Calculated properties

We ran DFT-HSE06 on Mg3Au2Ag3 in P-62m (remark: doubtful: it includes the strain energy of another functional's geometry) and found that its formation energy is -0.33 eV/atom.

We ran DFT-r2SCAN on Ga5P4Sb in Imm2 (on the lattice of In5P4Sb) and found that its mean distance to the nearest neighbour is 2.565 Å and its mean distance from the Ga site to its 4 nearest neighbours is 2.614 Å.

When rhombohedral RaSrBiAsO6 in #146 is calculated with HISS+SOC, the calculated band gap is 2.85 eV.

When LiIrSe2 in R-3m is calculated with DFT-r2SCAN, the lattice constant a is 3.767 Å, the lattice constant c is 18.21 Å, the density is 7.952 g/cm³, the mean distance to the nearest neighbour is 2.589 Å, the shortest distance from Li to its first shell of neighbours is 2.801 Å and the longest distance from Li to its first shell of neighbours is 2.801 Å.

We ran PET-OMAD-S (machine-learned potential) on tetragonal BaSnN2 in #122 and found that its formation energy is -0.38 eV/atom.

We ran HSE03 on tetragonal Y4RuCo in #97 and found that its density of states within about 0.2 eV of the Fermi level is 0.939 states/eV per atom.

We ran DFT-PBEsol on cubic Ta2CrCo in #225 (remark: without LO-TO splitting) and found that its highest zone-center phonon is 269 cm-1.

When tetragonal RuCo2NiSi8 in #123 ((001) in-plane biaxial strain of +3%, no out-of-plane cell relaxation) is calculated with rSCAN, the density of states within about 0.4 eV of the Fermi level is 0.376 states/eV per atom.

We ran DFT-r2SCAN on tetragonal Si5C in #119 (at 5 gigapascals) and found that its density of states within about 0.2 eV of the Fermi level is 0.039 states/eV per atom.

We ran DFT-PBEsol on orthorhombic ordered Ba0.5Ca0.5Se3 in #38 and found that its formation energy is -0.89 eV/atom.

When hexagonal LiRu in #187 is calculated with AM05, the formation energy is 0.29 eV/atom.

When rhombohedral MnHfBr6 in #148 (constrained to the MnPtBr6 lattice) is calculated with DFT-r2SCAN, the highest zone-centre vibration of the computed cell is 234.1 cm⁻¹ and the largest spin moment on one atom is 4.546 μB.

When tetragonal Hf3Se2 in #139 ([110] axis strained uniaxially by +1.5%) is calculated with HSE06+D3(BJ), the lowest optical phonon at the zone centre (negative if imaginary) is 80.53 cm⁻¹.

When RbGeSbBr6 in P312 (+2% uniaxial strain along [0001]) is calculated with optB88-vdW (remark: doubtful: it relaxed to a cell whose proportions differ from the given one's by over 8%), the calculated band gap is 2.56 eV.

When monoclinic MoP2 (molybdenum diphosphide) in #12 is calculated with HISS (remark: without LO-TO splitting), the highest zone-center phonon is 531 cm-1.

We ran BLYP on rhombohedral HfSeH2 in #160 and found that its bulk modulus is 95 GPa.